Computed values

GeBi2Te4, freestanding sheet, +0.8% in-plane biaxial strain | optB88-vdW (remark: doubtful) | electron affinity 5.1 eV
Sr2HfNbO6 [P4/m] | DFT (r2SCAN) | density of states within about 0.2 eV of the Fermi level 0.270 states/eV per atom
AsGa3N4 [P3m1] | DFT (PBE) (remark: doubtful: the gap is so narrow that the bands may be inverted) | hole mass (harmonic mean over directions) 1.270 m_e
NbTa2HfSi4 [Pmm2] | DFT (r2SCAN) | volume 16 Å³/atom
Ga2InN2Sb [Imm2] | DFT (PBEsol) | lowest optical phonon at the zone centre (negative if imaginary) 68.14 cm⁻¹
Ca2SbNbO6 [P4/mmm] | DFT (PBE) | density 4.596 g/cm³ | mean distance to the nearest neighbour 2.193 Å | lattice constant a 4.140 Å | lattice constant c 8.238 Å | mean distance from the Sb site to its 6 nearest neighbours 2.105 Å
TaHfCN [P3m1], ordered, space group P3m1, 62% unlike pairs | PET-OMAD-S (machine-learned potential) | volume 12 Å³/atom
ordered SnS1.75Se0.25 [R3m], uniaxial strain ∥ [1-100]: -0.75% | PET-MAD-S 1.6 (machine-learned potential) | energy relative to the unstrained cell 0.283 meV/atom | uniaxial stress, positive in tension -0.522 GPa